DFT results

According to r²SCAN, an In atom (neighbours O at 2.09, 2.11, 2.16, 2.20 and 2.25 Å; nearest metal In at 3.20 Å; 3.62 Å from the defect) at an O vacancy with one H 3.6 Å away (charge 0; as H on metal; the missing O was bonded to 3 In; the metals nearest to the vacant site are In at 2.0 Å, In at 2.0 Å, In at 2.7 Å, In at 3.4 Å and In at 3.5 Å) in amorphous In-Zn-O with In:Zn = 2:1 (remark: not checked against measurements; a learned potential made the glass; it may ionize in a larger cell; this method's Ga and In couplings were 30 to 70% too small in two measured radicals; the isotropic part lacks core polarization; this form is never the stable one in HSE06) has an isotropic ¹¹⁵In hyperfine coupling of 57.8 MHz, a principal ¹¹⁵In hyperfine value (smallest in size) of 56.0 MHz, a principal ¹¹⁵In hyperfine value (middle in size) of 56.4 MHz and a principal ¹¹⁵In hyperfine value (largest in size) of 61.0 MHz.

At the r²SCAN level, an In atom (neighbours O at 2.07, 2.12, 2.13, 2.16 and 2.34 Å; nearest metal Zn at 3.11 Å; 5.35 Å from the defect) at an O vacancy holding one H (charge 0; as H on metal; the missing O was bonded to 3 In; nearest metals In at 2.1 Å, In at 2.2 Å, In at 2.3 Å, Ga at 3.0 Å and Zn at 3.4 Å) in In-Ga-Zn oxide (amorphous, 4:2:3 metal atomic ratio) (remark: not checked against measurements; a learned potential made the glass; it may ionize in a larger cell; this method's Ga and In couplings were 30 to 70% too small in two measured radicals; the isotropic part lacks core polarization; this form is never the stable one in HSE06) shows an isotropic ¹¹⁵In hyperfine coupling of 122 MHz, a principal ¹¹⁵In hyperfine value (smallest in size) of 121 MHz, a principal ¹¹⁵In hyperfine value (middle in size) of 122 MHz and a principal ¹¹⁵In hyperfine value (largest in size) of 123 MHz.

At the LAK on r²SCAN geometries level, an In atom (neighbours O at 2.09, 2.12, 2.14 and 2.20 Å; nearest metal Zn at 3.14 Å; 1.98 Å from the defect) at an O vacancy holding one H (charge 0; as H on metal; the missing O was bonded to 2 In and 1 Zn; nearest metals In at 2.0 Å, In at 2.0 Å, Zn at 2.2 Å, Ga at 2.9 Å and Ga at 3.0 Å) in InGaZnO4 (amorphous) (remark: not checked against measurements; a learned potential made the glass; it may ionize in a larger cell; the isotropic part lacks core polarization; this form is never the stable one in HSE06) shows an isotropic ¹¹⁵In hyperfine coupling of 1339 MHz, a principal ¹¹⁵In hyperfine value (smallest in size) of 1293 MHz, a principal ¹¹⁵In hyperfine value (middle in size) of 1298 MHz and a principal ¹¹⁵In hyperfine value (largest in size) of 1425 MHz.

According to LAK on r²SCAN geometries, an In atom (neighbours O at 2.10, 2.11, 2.12, 2.14 and 2.36 Å; nearest metal Ga at 3.22 Å; 4.22 Å from the defect) at an O vacancy with one H 3.6 Å away (charge 0; as H on metal; the missing O was bonded to 1 In, 1 Ga and 2 Zn; the metals nearest to the vacant site are In at 2.0 Å, In at 2.0 Å, Zn at 2.1 Å, Ga at 2.6 Å and Zn at 3.3 Å) in In-Ga-Zn oxide (amorphous, 1:1:2 metal atomic ratio) (remark: not checked against measurements; a learned potential made the glass; it may ionize in a larger cell; the isotropic part lacks core polarization; this form is never the stable one in HSE06) has an isotropic ¹¹⁵In hyperfine coupling of 141 MHz, a principal ¹¹⁵In hyperfine value (smallest in size) of 139 MHz, a principal ¹¹⁵In hyperfine value (middle in size) of 139 MHz and a principal ¹¹⁵In hyperfine value (largest in size) of 145 MHz.

At the r²SCAN level, an In atom (neighbours O at 2.08, 2.10, 2.15, 2.15 and 2.18 Å; nearest metal Ga at 3.05 Å; 4.96 Å from the defect) at an O vacancy holding one H (charge 0; as H on metal; the missing O was bonded to 1 In, 1 Ga and 2 Zn; nearest metals Zn at 1.9 Å, Ga at 1.9 Å, Zn at 2.4 Å, In at 2.4 Å and Ga at 2.6 Å) in In-Ga-Zn oxide (amorphous, 3:2:1 metal atomic ratio) (remark: not checked against measurements; a learned potential made the glass; this method's Ga and In couplings were 30 to 70% too small in two measured radicals; the isotropic part lacks core polarization; this form is never the stable one in HSE06) shows an isotropic ¹¹⁵In hyperfine coupling of 26.6 MHz, a principal ¹¹⁵In hyperfine value (smallest in size) of 24.6 MHz, a principal ¹¹⁵In hyperfine value (middle in size) of 25.3 MHz and a principal ¹¹⁵In hyperfine value (largest in size) of 29.9 MHz.

At the r²SCAN level, an In atom (neighbours O at 2.04, 2.08, 2.08 and 2.18 Å; H at 2.43 Å; nearest metal In at 2.99 Å; 2.21 Å from the defect) at an O vacancy holding one H (charge 0; as H on metal; the missing O was bonded to 3 In; nearest metals In at 2.1 Å, In at 2.1 Å, In at 2.2 Å, In at 3.1 Å and Zn at 3.5 Å) in amorphous In-Zn-O with In:Zn = 5:1 (remark: not checked against measurements; a learned potential made the glass; the structure isn't a minimum in HSE06; it may ionize in a larger cell; this method's Ga and In couplings were 30 to 70% too small in two measured radicals; the isotropic part lacks core polarization; this form is never the stable one in HSE06) shows an isotropic ¹¹⁵In hyperfine coupling of 695 MHz, a principal ¹¹⁵In hyperfine value (smallest in size) of 658 MHz, a principal ¹¹⁵In hyperfine value (middle in size) of 663 MHz and a principal ¹¹⁵In hyperfine value (largest in size) of 764 MHz.

At the HSE06 on r²SCAN geometries level, an In atom (neighbours O at 2.09, 2.10, 2.11 and 2.25 Å; nearest metal Ga at 3.24 Å; 2.02 Å from the defect) with the most spin in its sphere at an O vacancy with one H 3.0 Å away (charge 0; as H on metal; the missing O was bonded to 2 In, 1 Ga and 1 Zn; the metals nearest to the vacant site are In at 1.9 Å, In at 2.0 Å, In at 2.6 Å, In at 2.9 Å and In at 3.4 Å) in In-Ga-Zn oxide (amorphous, 2:3:1 metal atomic ratio) (remark: not checked against measurements; a learned potential made the glass; the structure isn't a minimum in HSE06; this method's Ga and In couplings were 30 to 70% too small in two measured radicals; the isotropic part lacks core polarization; this form is never the stable one in HSE06) shows an isotropic ¹¹⁵In hyperfine coupling of 2029 MHz, a principal ¹¹⁵In hyperfine value (smallest in size) of 1978 MHz, a principal ¹¹⁵In hyperfine value (middle in size) of 1981 MHz and a principal ¹¹⁵In hyperfine value (largest in size) of 2129 MHz.